First-principles data

compound & symmetry & case & experimental value & method & remark & result \\
\hline
MnO$_{2}$ & Pbca, no. 61 & - & MnO2 (phase not stated): band gap 0.25 eV & r²SCANh & - & computed band gap 2.03 eV \\
TlBiO$_{3}$ & Pca2$_{1}$, no. 29 & (100)-oriented surface & - & r²SCAN+rVV10 & perhaps lowered by a distortion & surface energy 0.73 J/m2 \\
B$_{2}$AsP & Pna2$_{1}$, no. 33 & (100)-oriented surface & - & DFT (r2SCAN) & - & surface energy 1.41 J/m2 \\
Ta$_{35}$WN$_{18}$ & P1, no. 1 & isolated W solute atom & - & DFT (r2SCAN) & - & heat of solution of the dopant 1.00 eV; heat of solution of the dopant at saturation 1.00 eV; change of volume by one atom of the dopant -1.7 Å³; binding energy of the dopant with a vacancy 0.43 eV \\
Sr3V2O8 & R-3m & (0001) surface & - & DFT (r2SCAN) & - & surface energy 0.81 J/m2 \\
Cs4Fe5Ge7O24 & P-1 & - & - & r²SCAN+U & - & volume 17.9 Å³/atom \\
MnRh$_{3}$IrGa$_{3}$ & Fd$\bar{3}$m, no. 227 & - & - & DFT (r2SCAN) & - & net magnetic moment 0.58 μB/atom \\
Lu$_{3}$AlC$_{3}$ & Pnma, no. 62 & neutral missing Al atom & - & DFT (r2SCAN) & - & change of the net moment by a vacancy 0.00 μB \\